Formula, Space group, Functional, Result
Ba3Zr2SnO9, "P4/mmm, #123", vdW-DF2, E_form -3.38 eV/atom
SnGeSiO6, "P2, #3", rigid-ion Morse (force field), frequency of the lowest Γ-point optical mode (negative values denote imaginary frequencies) -38.50 cm⁻¹